Calculated properties

We ran DFT (r2SCAN) on an ordered alloy formed by replacing 1 out of every 8 Ti atoms with Ta in titanium nitride TiN (Fm-3m) (neutral Ti7TaN8 cell of symmetry Fm-3m, in tension along [100], other stresses relaxed) and found that its min. Ti-N distance at max. stress (neighbors defined at zero strain) is 2.07 angstrom, its d<sub>max</sub>(Ti–N) at peak stress over pairs that are neighbors at zero strain is 2.46 angstrom, its min. Ta-N distance at max. stress (neighbors defined at zero strain) is 2.11 angstrom and its d<sub>max</sub>(Ta–N) at peak stress over pairs that are neighbors at zero strain is 2.33 angstrom.